Simulation summary

Formula & Symmetry & System & Theory & Result \\
\hline
ordered Ta$_{0.5}$Nb$_{0.5}$B & #166 & - & GGA-PBE & resistivity times mean free path, ρλ (in the basal plane) 19.76 10⁻¹⁶ Ω m²; resistivity times mean free path, ρλ (along c) 19.78 10⁻¹⁶ Ω m² \\
bct indium & - & P = 3 GPa & GGA-PBE & resistivity times mean free path, ρλ (in the basal plane) 6.688 10⁻¹⁶ Ω m²; resistivity times mean free path, ρλ (along c) 7.509 10⁻¹⁶ Ω m² \\
1T-tantalum disulfide & - & - & PBE+D3(BJ) & resistivity times mean free path, ρλ (in the basal plane) 9.660 10⁻¹⁶ Ω m²; resistivity times mean free path, ρλ (along c) 33.95 10⁻¹⁶ Ω m² \\
CuSn$_3$ & #123 & - & GGA-PBEsol & resistivity times mean free path, ρλ (in the basal plane) 7.386 10⁻¹⁶ Ω m²; resistivity times mean free path, ρλ (along c) 8.433 10⁻¹⁶ Ω m² \\
Ga$_2$La & #191 & same cell size and shape as YGa$_2$ & GGA-PBE & resistivity times mean free path, ρλ (in the basal plane) 14.05 10⁻¹⁶ Ω m²; resistivity times mean free path, ρλ (along c) 23.16 10⁻¹⁶ Ω m² \\
Al$_2$NiRu & #123 & - & GGA-PBEsol & resistivity times mean free path, ρλ (in the basal plane) 10.45 10⁻¹⁶ Ω m²; resistivity times mean free path, ρλ (along c) 17.48 10⁻¹⁶ Ω m² \\
Ag$_2$In & #166 & - & RPBE & resistivity times mean free path, ρλ (in the basal plane) 8.025 10⁻¹⁶ Ω m²; resistivity times mean free path, ρλ (along c) 10.25 10⁻¹⁶ Ω m² \\
NiRh$_2$Ru & #156 & - & GGA-PBEsol & resistivity times mean free path, ρλ (in the basal plane) 4.929 10⁻¹⁶ Ω m²; resistivity times mean free path, ρλ (along c) 5.588 10⁻¹⁶ Ω m² \\
C$_2$TaV & #187 & - & GGA-PBEsol & resistivity times mean free path, ρλ (in the basal plane) 10.96 10⁻¹⁶ Ω m²; resistivity times mean free path, ρλ (along c) 5.840 10⁻¹⁶ Ω m² \\
IrRu & #187 & - & GGA-PBE & resistivity times mean free path, ρλ (in the basal plane) 5.085 10⁻¹⁶ Ω m²; resistivity times mean free path, ρλ (along c) 4.715 10⁻¹⁶ Ω m² \\
MoN$_2$Zr & #187 & - & GGA-PBE & resistivity times mean free path, ρλ (in the basal plane) 13.02 10⁻¹⁶ Ω m²; resistivity times mean free path, ρλ (along c) 19.29 10⁻¹⁶ Ω m² \\
MoN$_3$W$_2$ & #187 & - & GGA-PBEsol & resistivity times mean free path, ρλ (in the basal plane) 6.064 10⁻¹⁶ Ω m²; resistivity times mean free path, ρλ (along c) 6.158 10⁻¹⁶ Ω m²; Poisson's ratio (Hill average) 0.306; longitudinal speed of sound in a polycrystal 6.657 km/s; transverse speed of sound in a polycrystal 3.519 km/s; elastic Debye temperature 542.5 K \\
CuInPt$_2$ & #123 & - & GGA-PBEsol & resistivity times mean free path, ρλ (in the basal plane) 18.65 10⁻¹⁶ Ω m²; resistivity times mean free path, ρλ (along c) 11.61 10⁻¹⁶ Ω m² \\
C$_3$HfTi$_2$ & #139 & - & GGA-PBE & resistivity times mean free path, ρλ (in the basal plane) 32.19 10⁻¹⁶ Ω m²; resistivity times mean free path, ρλ (along c) 27.34 10⁻¹⁶ Ω m²; Poisson's ratio (Hill average) 0.207; longitudinal speed of sound in a polycrystal 7.813 km/s; transverse speed of sound in a polycrystal 4.748 km/s; elastic Debye temperature 700.8 K \\
hcp silver & - & - & RPBE & resistivity times mean free path, ρλ (in the basal plane) 8.792 10⁻¹⁶ Ω m²; resistivity times mean free path, ρλ (along c) 9.278 10⁻¹⁶ Ω m² \\
Ag$_2$Lu & #139 & same cell size and shape as ScAg$_2$ & GGA-PBEsol & resistivity times mean free path, ρλ (in the basal plane) 14.11 10⁻¹⁶ Ω m²; resistivity times mean free path, ρλ (along c) 17.36 10⁻¹⁶ Ω m² \\
NiRu & #129 & - & GGA-PBE & resistivity times mean free path, ρλ (in the basal plane) 4.031 10⁻¹⁶ Ω m²; resistivity times mean free path, ρλ (along c) 6.435 10⁻¹⁶ Ω m² \\
Cu$_2$La & #191 & P = 6 GPa & GGA-PBEsol & resistivity times mean free path, ρλ (in the basal plane) 9.291 10⁻¹⁶ Ω m²; resistivity times mean free path, ρλ (along c) 14.15 10⁻¹⁶ Ω m² \\
Al$_2$NbTi & #166 & - & GGA-PBE & resistivity times mean free path, ρλ (in the basal plane) 10.29 10⁻¹⁶ Ω m²; resistivity times mean free path, ρλ (along c) 11.18 10⁻¹⁶ Ω m² \\
TaAl$_3$ (tantalum trialuminide) & #123 & - & GGA-PBEsol & resistivity times mean free path, ρλ (in the basal plane) 9.581 10⁻¹⁶ Ω m²; resistivity times mean free path, ρλ (along c) 17.39 10⁻¹⁶ Ω m² \\
D022 Ni$_3$V & - & - & GGA-PBE & resistivity times mean free path, ρλ (in the basal plane) 11.97 10⁻¹⁶ Ω m²; resistivity times mean free path, ρλ (along c) 12.22 10⁻¹⁶ Ω m² \\
N$_2$NbTi & #187 & - & GGA-PBEsol & resistivity times mean free path, ρλ (in the basal plane) 9.949 10⁻¹⁶ Ω m²; resistivity times mean free path, ρλ (along c) 21.89 10⁻¹⁶ Ω m² \\
ordered Ta$_{0.5}$Nb$_{0.5}$C & #166 & - & GGA-PBE & resistivity times mean free path, ρλ (in the basal plane) 7.505 10⁻¹⁶ Ω m²; resistivity times mean free path, ρλ (along c) 8.921 10⁻¹⁶ Ω m² \\
TiGe2 & I4/mmm & - & GGA-PBEsol & resistivity times mean free path, ρλ (in the basal plane) 8.411 10⁻¹⁶ Ω m²; resistivity times mean free path, ρλ (along c) 22.97 10⁻¹⁶ Ω m² \\
BaLi2 & P6/mmm & - & GGA-PBE & resistivity times mean free path, ρλ (in the basal plane) 18.43 10⁻¹⁶ Ω m²; resistivity times mean free path, ρλ (along c) 30.56 10⁻¹⁶ Ω m² \\
RuNi2Cu & P-6m2 & - & GGA-PBE & resistivity times mean free path, ρλ (in the basal plane) 6.410 10⁻¹⁶ Ω m²; resistivity times mean free path, ρλ (along c) 7.559 10⁻¹⁶ Ω m² \\
omega-phase titanium & - & - & GGA-PBEsol & resistivity times mean free path, ρλ (in the basal plane) 13.15 10⁻¹⁶ Ω m²; resistivity times mean free path, ρλ (along c) 14.57 10⁻¹⁶ Ω m²; energy relative to the hcp structure -13.84 meV/atom \\
TaZrN2 & P-6m2 & - & GGA-PBEsol & resistivity times mean free path, ρλ (in the basal plane) 18.72 10⁻¹⁶ Ω m²; resistivity times mean free path, ρλ (along c) 7.536 10⁻¹⁶ Ω m²; Poisson's ratio (Hill average) 0.263; longitudinal speed of sound in a polycrystal 6.929 km/s; transverse speed of sound in a polycrystal 3.929 km/s; elastic Debye temperature 584.0 K \\
RhAl (rhodium aluminide) & #156 & same cell size and shape as RhCo & GGA-PBEsol & resistivity times mean free path, ρλ (in the basal plane) 5.411 10⁻¹⁶ Ω m²; resistivity times mean free path, ρλ (along c) 14.47 10⁻¹⁶ Ω m² \\
hcp Cd & P63/mmc & at 8 GPa & RPBE & resistivity times mean free path, ρλ (in the basal plane) 12.96 10⁻¹⁶ Ω m²; resistivity times mean free path, ρλ (along c) 10.10 10⁻¹⁶ Ω m² \\
yuanjiangite (AuSn) & - & P = 2 GPa & GGA-PBEsol & resistivity times mean free path, ρλ (in the basal plane) 10.25 10⁻¹⁶ Ω m²; resistivity times mean free path, ρλ (along c) 11.88 10⁻¹⁶ Ω m² \\
TiTaCN & P3m1 & - & GGA-PBEsol & resistivity times mean free path, ρλ (in the basal plane) 8.753 10⁻¹⁶ Ω m²; resistivity times mean free path, ρλ (along c) 13.92 10⁻¹⁶ Ω m² \\